Simulation summary

Compound  Symmetry  Case  Functional  Heat of solution of S on Si's site [eV]  Heat of solution of S on Si's site at saturation [eV]  Change of volume by one atom of S on Si's site [Å³]
B20 CoSi  P213, cubic  isolated S solute atom  DFT (r2SCAN)  1.40  2.42  1.1